[MACE-MPA-0 (machine-learned potential)] tetragonal magnesium tin nitride (I-42d, no. 122) (remark: without LO-TO splitting): highest optical phonon frequency at Γ = 599 cm⁻¹
[PET-OMAD-S (machine-learned potential)] tetragonal LaIrP (I41md, no. 109), -1.5% biaxial strain in the (110) plane (remark: without LO-TO splitting): highest optical phonon frequency at Γ = 361 cm⁻¹
[MACE-MPA-0 (machine-learned potential)] orthorhombic SrMgMn2O5 (Pmmm, no. 47) (remark: not the ground state; without LO-TO splitting): highest optical phonon frequency at Γ = 793 cm⁻¹
[RPBE] tetragonal InAlP2 (P-4m2, no. 115) (remark: without LO-TO splitting): highest optical phonon frequency at Γ = 397 cm⁻¹